Simulation summary

When Sn substituting for Co at the coincidence interface of Si-terminated CoSi2(111) with β-Si3N4(0001) (one solute atom per 0.49 nm², matched at 4:1 surface cells, rotated by 0°, Si3N4 strained by -1.2% and -1.2%) is calculated with r2SCAN (remark: not checked against measurements; an idealized interface, with no sites tried inside the Si3N4; depends on the coverage, as the cell is narrow), the min E_seg vs. substitutional solute in bulk CoSi2 (E_seg < 0: segregation favored) is -1.61 eV. We ran r2SCAN on Ru substituting Co at the Σ3 (112)[1-10] symmetric tilt GB in Fm3̄m fluorite CoSi2 (solute swapped for a Co atom 2.0 Å from the plane of the boundary, one per 1.04 nm² of boundary area) (remark: not checked against measurements) and found that its energy of the segregated solute minus that of the solute on a substitutional site in bulk CoSi2 is -0.41 eV.